Calculated properties

At the HSE level, Co(Al) in G-phase Al12Mn (4.17% Co-doped) shows a density of states within about 0.4 eV of the Fermi level of 0.348 states/eV per atom.
At the r2SCAN+D3(BJ)-ATM level, P(S) (site 2 of 3) in CuGeLa3S7 in P63, No. 173 (site fraction 1/14) shows a net spin moment of the cell of 1 μB and a largest spin moment on one atom of 0.283 μB.
At the r²SCAN level, Cu4GeSi in Imma, No. 74 shows a density of 7.483 g/cm³, a mean distance to the nearest neighbour of 2.406 Å, a lattice constant a of 5.177 Å, a lattice constant b of 5.177 Å, a lattice constant c of 11.75 Å and a mean distance from Ge to its 9 nearest neighbours of 2.541 Å.
According to PBEsol+DMFT, N(O) (next to 2 Ir and 1 Ru) in IrO4Ru in Cmmm, No. 65 (site fraction 1/16) has a largest lasting moment of a d shell in the paramagnet of 0.385 μB and a largest instantaneous moment of a d shell of 1.522 μB.
At the GGA-PBEsol level, the (11-20) surface of HNiOCl in P63mc (5.0 Å film) shows an ionization energy of 5.87 eV.
At the rVV10 level, Ca2MnO16Re3 in Cm, No. 8 (remark: doubtful) shows a hole mass (harmonic mean over directions) of 4.268 m_e.
According to r2SCAN+D3(BJ), the (100) surface of MgCdZn2O4 in I-4m2 (11.1 Å film) has an electron affinity of 3.53 eV.
At the HSEsol level, Br substituting for Te (6-fold site) in a sheet of VTe5 (1 in 30) (remark: doubtful: this k-mesh is coarse for a metal) shows a work function of 4.52 eV.